DFT results

## Ca4Zn2SbAsBi2 in Cm, #8
optB88-vdW results
remark: doubtful: it includes the strain energy of another functional's geometry
enthalpy of formation: -0.8 eV atom⁻¹

## TiZrCGe in P-6m2
PBEsol results
enthalpy of formation: -0.9 eV atom⁻¹

## Ca2PtO4 in Pbam
PBEsol results
enthalpy of formation: -2.1 eV atom⁻¹

## WCu in Pmmn
r2SCAN results
enthalpy of formation: 0.4 eV atom⁻¹

## Ti3RuCN3 in Pmm2, #25
HSE06 results
remark: doubtful: it includes the strain energy of another functional's geometry
enthalpy of formation: -1.2 eV atom⁻¹

## ScInS2 in R3m, #160
PBEsol results
enthalpy of formation: -1.3 eV atom⁻¹

## GaAl2BAs4 in P3m1
PBEsol results
enthalpy of formation: -0.1 eV atom⁻¹

## In2PBi in P3m1, #156
MACE-MPA-0 (machine-learned potential) results
enthalpy of formation: 0.0 eV atom⁻¹

## ordered ZnSe0.5Te0.5 in P3m1, #156
LDA results
enthalpy of formation: -0.5 eV atom⁻¹

## ZrIrP in F-43m, #216
PET-OMAD-S (machine-learned potential) results
enthalpy of formation: -0.9 eV atom⁻¹

## Rb2NaZrOF5 in I4mm, #107
optPBE-vdW results
enthalpy of formation: -3.3 eV atom⁻¹

## Ca5OSe4 in I-4m2, #119
r2SCAN results
enthalpy of formation: -2.2 eV atom⁻¹

## CuZn2Al in Pmm2, #25
optB88-vdW results
enthalpy of formation: 0.0 eV atom⁻¹

## Hf3CN in R3m, #160
HSE06 results
remark: doubtful: it includes the strain energy of another functional's geometry
enthalpy of formation: -1.2 eV atom⁻¹

## Hf3Si4C7 in R3m
r²SCAN+rVV10+SOC results
enthalpy of formation: -0.2 eV atom⁻¹

## CdZn4S4Se in R3m, #160
SCAN results
remark: doubtful: it includes the strain energy of another functional's geometry
enthalpy of formation: -0.9 eV atom⁻¹

## Zn5HgO6 in C2/m
r2SCAN results
enthalpy of formation: -1.3 eV atom⁻¹

## NaGeP in R3m, #160
RPA@r²SCAN results
enthalpy of formation: -0.4 eV atom⁻¹

## TiRuW2N4 in Pmm2, #25
PBEsol results
enthalpy of formation: -0.5 eV atom⁻¹

## GaB3N3As in R3m, #160
BEEF-vdW results
enthalpy of formation: -0.2 eV atom⁻¹

## Au3PS4 in I-42m, #121
PET-OMAD-S (machine-learned potential) results
enthalpy of formation: 0.0 eV atom⁻¹

## ZrTaRh2 in P4/mmm, #123
RPA@PBEsol results
remark: doubtful: it includes the strain energy of another functional's geometry
enthalpy of formation: -0.6 eV atom⁻¹

## Sr6Ag3Al2Sn in C2, #5
r2SCAN results
enthalpy of formation: -0.3 eV atom⁻¹

## LuInTa2O8 in Cm, #8
SevenNet-0 (machine-learned potential) results
enthalpy of formation: -2.8 eV atom⁻¹